Calculated properties

* gallium zinc oxide (amorphous, 2 Ga per 1 Zn), O atom (bonded to 2 Ga and 1 Zn; 3.93 Å from the defect) at interstitial H (charge -1; as a hydroxyl; nearest metals Ga at 2.3 Å, Zn at 2.4 Å, Ga at 2.5 Å, Ga at 2.5 Å and Zn at 2.7 Å): r²SCAN (remark: such values missed their lab check; a learned potential made the glass; metals trap two of the electrons; includes a lasting rearrangement of the glass) ¹⁷O NMR quadrupolar coupling parameter C_Q 5.74 MHz, asymmetry parameter of the nuclear quadrupole interaction 0.28
* H interstitial near the amorphous Al2O3/amorphous SiO2 interface, d = 0.7 Å from interface 1 into a-SiO2, bonding: 1 O (q = +1), 2 Al (q = -1), E_F = VBM of a-Al2O3, reference: molecular H2: HSE06 (remark: one site in one model; its depth differs with its charge; not checked against measurements) ΔH_f (q = -1) 4.36 eV
* amorphous In-Ga-Zn-O (In:Ga:Zn = 1:1:4), Zn atom (bonded to 5 O; to 4 O without the defect; 2.49 Å from the defect) at interstitial H (charge -1; as a hydroxyl; nearest metals Zn at 2.3 Å, Zn at 2.5 Å, Zn at 2.5 Å, Zn at 2.6 Å and Ga at 2.9 Å): HSE06 on r2SCAN geometries (remark: such values missed their lab check; a learned potential made the glass; it may ionize in a larger cell; metals trap two of the electrons, and in HSE06 such forms are almost never as stable as charge +1; includes a lasting rearrangement of the glass) ⁶⁷Zn NMR quadrupolar coupling parameter C_Q 17.8 MHz
* In vacancy close to the interface between Al2O3 and the In-terminated InP(001) surface, d = 3.5 Å from interface 1 on the InP side, upper InP (001) face with cation termination contacting Al2O3, 4×P coordination: HSE06 (remark: one site in one model; a metastable level; this method missed its lab check) Fermi level position above the InP VBM where the stable charge state changes between -2 and -3 1.08 eV, thermodynamic transition level (-2/-3), energy below the conduction band edge of InP 0.24 eV, thermodynamic transition level ε(-2/-3) relative to the valence band maximum of amorphous Al2O3 2.83 eV, (-2/-3) charge transition level below the CBM of amorphous Al2O3 2.61 eV
* diamond (C), substitutional iridium, in the q = -1 charge state: HSE06 (partly with r2SCAN force constants) + T-matrix (remark: not checked against measurements; from a small supercell, whose images affect the defect strongly; the force constants are rough) lowest frequency of resonant phonon scattering, identified from phase shifts, sharp or broad 4.8 THz
* silicon (001)-2x1 passivated with chlorine except at the sites involved, reaction Si3H8(g) → Si3H7* + H* (dissociative adsorption) at the two atoms of one dimer (bare Si and bare Si), 2.36 nm² surface cell: r2SCAN+rVV10 Si···Si distance at the TS (bond formation) 2.91 Å, TS bond length of the new H-Si bond 1.59 Å, TS bond length of the scissile Si-H bond 1.74 Å
* aqueous Si–H oxidation of SiF3-H with ClO⁻ as the oxidizing agent, extra explicit H2O: 3, etchant: 1 mol/L, reaction type: multistep oxidation: DLPNO-CCSD(T)/CBS//B3LYP-D4 plus ωB97M-V/SMD solvation (remark: this method missed its lab check; no saddle was found, so a constrained structure stands in for it) free energy of the Si–O bond-forming transition state TS1 relative to the isolated reactants at 25 °C 30.9 kJ/mol
* N adatom on Os(0001): r2SCAN+rVV10 (remark: not checked against measurements) E_ads (vs. isolated atom, negative = bound) -6.024 eV
* the aqueous cleavage of the Ge-O bond of Ge(OH)3-OSiH3 (a cluster model of SiGe's oxide) by H3PO4, 6 further explicit waters, etchant at 1 mol/L, associative path: PBE0-D3(BJ)/SMD//B3LYP-D4 (remark: this method missed its lab check) relative free energy of the product complex (PC) at 25 °C, with the sum of the isolated reactants set to zero 24.0 kJ/mol
* a Si vacancy near the interface of Al2O3 on 4H-SiC(0001), 0.8 Å into the 4H-SiC from interface 1, the Si face, (0001), of 4H-SiC against Al2O3, at a site bonded to 3 C + 1 O: HSE06 (remark: one site in one model; a broken-symmetry spin state; this method missed its lab check) isotropic C-13 hyperfine coupling of the atom with the most spin at charge state -1 109.4 MHz
* MFM capacitor at V = 0 (film: Pca21 ZrO2 (001), both electrodes: TiN (111) with Ti termination), 8 cation planes thick, rock-salt TiN strained to fit the film, abrupt single-domain model, polarization counted from cubic fluorite, with 1 O added for each outermost cation at its top interface, polarized away from the top interface, planes counted from the interface that the polarization points away from: r2SCAN+rVV10 (remark: not checked against measurements) layer-projected DOS at the Fermi energy, cation layer 1 0.021 per eV per cation, layer-projected DOS at the Fermi energy, cation layer 2 0.0015 per eV per cation, layer-projected DOS at the Fermi energy, cation layer 3 0.00012 per eV per cation, layer-projected DOS at the Fermi energy, cation layer 4 0.00010 per eV per cation, layer-projected DOS at the Fermi energy, cation layer 5 0.00050 per eV per cation, layer-projected DOS at the Fermi energy, cation layer 6 0.0070 per eV per cation
* indium gallium oxide (amorphous, 1 In per 5 Ga), In atom (bonded to 6 O; 2.69 Å from the defect) at interstitial H (charge -1; as a hydroxyl; nearest metals Ga at 2.4 Å, Ga at 2.7 Å, In at 2.7 Å, Ga at 2.8 Å and In at 3.2 Å): LAK on r2SCAN geometries (remark: such values missed their lab check, which had only other elements; a learned potential made the glass; it may ionize in a larger cell; metals trap two of the electrons, and in HSE06 such forms are almost never as stable as charge +1) C_Q (e²qQ/h) of ¹¹⁵In 198 MHz
* the reaction Rh(cod)(Cp)* + H* → Rh(cod)* + CpH* on Rh(211) precovered with 11.2 H per nm², 1.78 nm² cell, cod: 1,5-cyclooctadiene: optB88-vdW//rev-vdW-DF2 (remark: the same calculation in rev-vdW-DF2 missed its lab check on clean surfaces' barriers; an adsorbate's ring lies on the surface, and has nearly left its metal; the barrier may be too high, as the path starts above the reactants' lowest state; the barrier may be too low, as DFT didn't follow the whole path; DFT didn't follow the whole path) activation energy relative to the separately adsorbed reactants 1.71 eV
* one aluminum atom on an unsupported, defect-free monolayer of 1T-PtSe2: r2SCAN+rVV10 (remark: this method missed its lab check; may not be converged; at its deepest site the atom has taken the place of one Pt, which it pushed off) adsorption energy at the most stable site, relative to the isolated atom (positive = bound) 4.18 eV, formation energy at the most stable site, referenced to bulk Al -0.45 eV
* 4H-SiC, vanadium substituting for carbon, 4H, C k site, +3 charge state, off-center V, resembling a vacancy–interstitial pair: r2SCAN + T-matrix (remark: not checked against measurements; the defect's scattering is probably a little low; a charged defect's resonance can depend on the cell's size) lowest frequency of resonant phonon scattering, identified from phase shifts, sharp or broad 4.6 THz
* gallium on the aluminum site near the interface of a-Al2O3 on a-InGa3Zn2O8, within a-InGa3Zn2O8, 0.2 Å beyond interface 1, first shell of 5 O: HISS (remark: one site in one model; shallow levels aren't counted) q for E_VBM ≤ E_F ≤ E_CBM in a-InGa3Zn2O8 0.00 e
* 4H-SiC (P63mc) with Pb on 2.78% of the Si sites (1.3×10²¹ cm⁻³), periodic array of neutral dopants, site beside 4 C (hexagonal), at the undoped r2SCAN lattice, site symmetry 3m, no spin-orbit coupling: TASK on r2SCAN geometries (remark: not checked against measurements; another form is close in energy, and other methods may prefer it) doped-to-undoped conduction band velocity ratio at the filling level for one electron per dopant, corrected for supercell band folding 0.98, spectral weight retained by the unfolded CB at the energy that one electron per dopant would fill it to 92 %, Pb character of the conduction band at the Fermi level corresponding to one electron per dopant 2.1 %, pre-doping CB weight on the replaced atom at E_F for 1 e⁻ per dopant 1.9 %
* Ti substituting for Al at the Σ7 (321)[-111] symmetric tilt grain boundary in CsCl-type NiAl, one solute atom per 0.92 nm²: r²SCAN (remark: not checked against measurements) min E_seg vs. substitutional solute in bulk NiAl (E_seg < 0: segregation favored) -0.35 eV
* amorphous In-Ga-Zn-O (In:Ga:Zn = 10:1:1), In atom (bonded to 6 O; 3.24 Å from the defect) at interstitial H (charge -1; as H on metal; nearest metals In at 1.8 Å, Zn at 2.2 Å, In at 2.8 Å, In at 3.2 Å and In at 3.2 Å): LAK on r2SCAN geometries (remark: such values missed their lab check, which had only other elements; a learned potential made the glass; usually not the lowest form at this charge; includes a lasting rearrangement of the glass) C_Q (e²qQ/h) of ¹¹⁵In 208 MHz
* OH-terminated α-Al2O3(0001) with 15.3 bridging OH nm⁻², band of the Al-O stretch of O bonded to two Al and Ru (mixed with the bend of CH bonded to two C and Ru; one mode per cell) at the reacting site after the step O-H* + Ru(EtCp)2 → O-Ru(EtCp)* + EtCpH, 1.4 nm² supercell: r2SCAN+rVV10 (remark: not checked against measurements; the product may have lower forms) IR intensity per cell from the dynamic dipole normal to the surface 9.6 km/mol
* fluorinated monoclinic HfO2(-111), with 18.3 F per nm², C atom (bonded to 2 O and C) of intact adsorbed EtCOOH, coverage 0.76 per nm²: r2SCAN ΔSCF on r2SCAN+rVV10 geometries (remark: its lab check passed, but had no case like this; the surface is metastable, as it has a lower form; a bond of the surface opens; less sure, as electrons probably drifted into a level that the hole pulls down) E_B(C 1s) (adsorbate-free surface E_vac = 0, calibrated to one experimental line) 296.03 eV
* GaN, lithium–fluorine complex (Li_{Ga}–F_{N}), charge 0, Cs symmetry, local vibrational mode: the 2nd highest of 6, mostly of atoms other than the defect's Li and F: RPBE at r2SCAN's lattice (remark: may lie within the host's longitudinal optical band) harmonic mode frequency ω (72-site supercell, Brillouin zone sampled at one point) 743 1/cm
* Al(CH3)2Cl(ads) → Al(CH3)Cl(ads) + CH3(ads) on the Al-terminated (110) surface of Al3Ta at a N(CH3)2 precoverage of 3.6 nm⁻², 1.4 nm² surface supercell: RPBE//rev-vdW-DF2 (remark: the layer rearranges into a higher form than its reference, and a lower one may exist) TS energy vs. gas-phase reactant 1.61 eV
* anatase TiO2 (101) (bulk I41/amd, free-standing slab, 6 cation layers), 2×1 surface cell, unpassivated surfaces, 2 Dy_Ti and 1 V_O per 39 Å² supercell, dopants in the central layers of the slab: LDA on r2SCAN+rVV10 geometries (remark: not checked against measurements) solution energy (taking up bixbyite Dy2O3 and giving off rutile TiO2) 1.135 eV per Dy, absolute change in vacuum-level offset upon doping 0.17 eV